DFT results

Task: estimate the DFT (LDA) result for the (0001) face of rhombohedral Ta-Mo compound Ta₅Mo₂ [R3̄m, #166] (19.5 Å slab) (remark: doubtful: it includes the strain energy of another functional's geometry).
Answer: surface formation energy 3.57 J/m^2